Within r2SCAN, KCd2F5 (Immm, #71) is found to have an atomic volume of 14.7 A^3/atom.